DFT results

ZrPtS4 (P2/m), +1.6% biaxial strain in the (100) plane, other dimensions held
functional: r2SCAN+D3(BJ)-ATM
energy relative to the unstrained cell: 5.177 meV/atom
mean in-plane stress, positive in tension: 2.407 GPa